First-principles data

| compound | symmetry | system | theory | result |
|---|---|---|---|---|
| Hf2ZrC2N | Immm | - | r2SCAN | calculated energy gap 0.00 eV |
| Sr3(BO3)2 | R-3c | - | HSE06 | calculated energy gap 6.21 eV |
| LiSr3CdAsS3 | R3m | (0001) surface | r2SCAN | surface energy per unit area 0.43 J m-2 |
| Ni9ZnGa2 | P4/mmm | - | r2SCAN | largest site-resolved magnetic moment 0.51 μ_B; magnetization 0.30 T; unsigned degree of spin polarisation at EF 58 %; ferromagnetic stabilization energy relative to the lowest competing magnetic order 22 meV per magnetic atom |